DFT results

Calculations on the gas-phase reaction AsH2(tBu) → AsH(tBu) + H with ωB97M(2)//PBE0-D3(BJ) yield a bond dissociation enthalpy at 298 K of 310.9 kJ/mol.
With ωB97M-V//PBE0-D3(BJ), we obtain for the gas-phase reaction W(CO)5(PF3) → W(CO)4(PF3) + CO (remark: this method missed its lab check) a bond dissociation enthalpy at 298 K of 187.6 kJ/mol, a Gibbs energy of reaction at 298 K and 1 bar of 145 kJ/mol, a Gibbs energy of reaction at 500 K and 1 bar of 115 kJ/mol and a Gibbs energy of reaction at 700 K and 1 bar of 85 kJ/mol.
Calculations on the gas-phase reaction Ti(NMe2)4 → Ti(NMe2)3 + NMe2 with CCSD(T)//PBE0-D3(BJ) (remark: not checked against measurements) yield a bond dissociation enthalpy at 298 K of 350.7 kJ/mol.
Calculations on the gas-phase reaction InMe2(OMe) → InMe(OMe) + Me with CCSD(T)//PBE0-D3(BJ) (remark: not checked against measurements) yield a bond dissociation enthalpy at 298 K of 260.1 kJ/mol.
With ωB97M(2)//PBE0-D3(BJ), we obtain for the gas-phase reaction AgCl(CO) → AgCl + CO (remark: not checked against measurements) a bond dissociation enthalpy at 298 K of 110.0 kJ/mol.
With r2SCAN-D4//PBE0-D3(BJ), we obtain for the gas-phase reaction RuCpH(CO)2 → RuCp(CO)2 + H (remark: not checked against measurements) a bond dissociation enthalpy at 298 K of 308.9 kJ/mol.
Calculations on the gas-phase reaction AsMe2(vinyl) → AsMe2 + vinyl with r2SCAN-D4//PBE0-D3(BJ) (remark: not checked against measurements) yield a bond dissociation enthalpy at 298 K of 284.1 kJ/mol.
Calculations on the gas-phase reaction Mo(OtBu)6 → Mo(OtBu)5 + OtBu with ωB97M(2)//PBE0-D3(BJ) (remark: not checked against measurements) yield a bond dissociation enthalpy at 298 K of 211.1 kJ/mol.
Calculations on the gas-phase reaction InBr3(CO) → InBr3 + CO with ωB97M(2)//PBE0-D3(BJ) (remark: this method missed its lab check) yield a bond dissociation enthalpy at 298 K of 28.8 kJ/mol.
Calculations on the gas-phase reaction Si(NMe2)3(OAc) → Si(NMe2)3 + OAc with ωB97M(2)//PBE0-D3(BJ) (remark: not checked against measurements) yield a bond dissociation enthalpy at 298 K of 525.3 kJ/mol.
Calculations on the gas-phase reaction TeHBr → TeH + Br with PBE0-D3(BJ) (remark: spin-orbit coupling is treated only roughly) yield a bond dissociation enthalpy at 298 K of 205.8 kJ/mol and a reaction entropy at 298 K and 1 bar of 104 J/(mol K).
Calculations on the gas-phase reaction Al(MeCp)3 → Al(MeCp)2 + MeCp with r2SCAN-D4//PBE0-D3(BJ) (remark: not checked against measurements) yield a bond dissociation enthalpy at 298 K of 248.1 kJ/mol.
Calculations on the gas-phase reaction YCl3(NH2Me) → YCl3 + MeNH2 with ωB97M-V//PBE0-D3(BJ) (remark: not checked against measurements) yield a bond dissociation enthalpy at 298 K of 154.8 kJ/mol, a Gibbs energy of reaction at 298 K and 1 bar of 111 kJ/mol, a Gibbs energy of reaction at 500 K and 1 bar of 79 kJ/mol and a Gibbs energy of reaction at 700 K and 1 bar of 48 kJ/mol.
Calculations on the gas-phase reaction Sc(iPrCp)3 → Sc(iPrCp)2 + iPrCp with ωB97M-V//PBE0-D3(BJ) (remark: not checked against measurements) yield a bond dissociation enthalpy at 298 K of 301.0 kJ/mol, a Gibbs energy of reaction at 298 K and 1 bar of 228 kJ/mol, a Gibbs energy of reaction at 500 K and 1 bar of 178 kJ/mol and a Gibbs energy of reaction at 700 K and 1 bar of 129 kJ/mol.
With r2SCAN-D4//PBE0-D3(BJ), we obtain for the gas-phase reaction InF3(C2H4) → InF3 + C2H4 (remark: this method missed its lab check) a bond dissociation enthalpy at 298 K of 75.0 kJ/mol.
With PBE0-D3(BJ), we obtain for the gas-phase reaction GaHBr2 → GaBr2 + H (remark: not checked against measurements) a bond dissociation enthalpy at 298 K of 300.0 kJ/mol and a reaction entropy at 298 K and 1 bar of 117 J/(mol K).
Calculations on the gas-phase reaction Se(iPr)Cl → SeCl + iPr with CCSD(T)//PBE0-D3(BJ) yield a bond dissociation enthalpy at 298 K of 258.2 kJ/mol.
With CCSD(T)//PBE0-D3(BJ), we obtain for the gas-phase reaction Ag(hfac)(C2Me2) → Ag(hfac) + butyne (C2Me2: 2-butyne, butyne: 2-butyne, hfac: hexafluoroacetylacetonato) (remark: not checked against measurements) a bond dissociation enthalpy at 298 K of 115.4 kJ/mol.
Calculations on the gas-phase reaction Ta(iBu)F4 → TaF4 + iBu with r2SCAN-D4//PBE0-D3(BJ) yield a bond dissociation enthalpy at 298 K of 265.6 kJ/mol.
With CCSD(T)//PBE0-D3(BJ), we obtain for the gas-phase reaction HfI2 → HfI + I (remark: not checked against measurements; spin-orbit coupling is treated only roughly) a bond dissociation enthalpy at 298 K of 378.1 kJ/mol.
With PBE0-D3(BJ), we obtain for the gas-phase reaction AsBr3 → AsBr2 + Br a bond dissociation enthalpy at 298 K of 247.8 kJ/mol and a reaction entropy at 298 K and 1 bar of 138 J/(mol K).
With PBE0-D3(BJ), we obtain for the gas-phase reaction TeMeCl → TeMe + Cl (remark: spin-orbit coupling is treated only roughly) a bond dissociation enthalpy at 298 K of 260.9 kJ/mol and a reaction entropy at 298 K and 1 bar of 113 J/(mol K).
With CCSD(T)//PBE0-D3(BJ), we obtain for the gas-phase reaction Zr(vinyl)(NMe2)3 → Zr(NMe2)3 + vinyl (remark: not checked against measurements) a bond dissociation enthalpy at 298 K of 346.9 kJ/mol.
With r2SCAN-D4//PBE0-D3(BJ), we obtain for the gas-phase reaction W(iBu)F5 → WF5 + iBu a bond dissociation enthalpy at 298 K of 203.6 kJ/mol.
With ωB97M(2)//PBE0-D3(BJ), we obtain for the gas-phase reaction Cu(acac)(py) → Cu(acac) + pyridine (acac: acetylacetonato, py: pyridine) (remark: this method missed its lab check) a bond dissociation enthalpy at 298 K of 142.3 kJ/mol.
With CCSD(T)//PBE0-D3(BJ), we obtain for the gas-phase reaction ZnMeEt → ZnMe + Et (remark: the same calculation in ωB97M-V missed its lab check) a bond dissociation enthalpy at 298 K of 296.3 kJ/mol.
Calculations on the gas-phase reaction AlHMe2 → AlHMe + Me with CCSD(T)//PBE0-D3(BJ) (remark: not checked against measurements) yield a bond dissociation enthalpy at 298 K of 343.5 kJ/mol.
With ωB97M-V//PBE0-D3(BJ), we obtain for the gas-phase reaction InMe3(PH3) → InMe3 + PH3 (remark: this method missed its lab check) a bond dissociation enthalpy at 298 K of 27.9 kJ/mol, a Gibbs energy of reaction at 298 K and 1 bar of -11 kJ/mol, a Gibbs energy of reaction at 500 K and 1 bar of -40 kJ/mol and a Gibbs energy of reaction at 700 K and 1 bar of -68 kJ/mol.
With CCSD(T)//PBE0-D3(BJ), we obtain for the gas-phase reaction Si(nBu)Cl3 → SiCl3 + nBu a bond dissociation enthalpy at 298 K of 384.1 kJ/mol.
With ωB97M-V//PBE0-D3(BJ), we obtain for the gas-phase reaction NbHCl4 → NbCl4 + H (remark: not checked against measurements) a bond dissociation enthalpy at 298 K of 181.3 kJ/mol, a Gibbs energy of reaction at 298 K and 1 bar of 146 kJ/mol, a Gibbs energy of reaction at 500 K and 1 bar of 123 kJ/mol and a Gibbs energy of reaction at 700 K and 1 bar of 100 kJ/mol.
Calculations on the gas-phase reaction GeH2(PH3) → GeH2 + PH3 with ωB97M-V//PBE0-D3(BJ) (remark: not checked against measurements) yield a bond dissociation enthalpy at 298 K of 77.5 kJ/mol, a Gibbs energy of reaction at 298 K and 1 bar of 38 kJ/mol, a Gibbs energy of reaction at 500 K and 1 bar of 12 kJ/mol and a Gibbs energy of reaction at 700 K and 1 bar of -13 kJ/mol.
Calculations on the gas-phase reaction Ga(CF3)Cl2 → GaCl2 + CF3 with ωB97M(2)//PBE0-D3(BJ) (remark: not checked against measurements) yield a bond dissociation enthalpy at 298 K of 281.9 kJ/mol.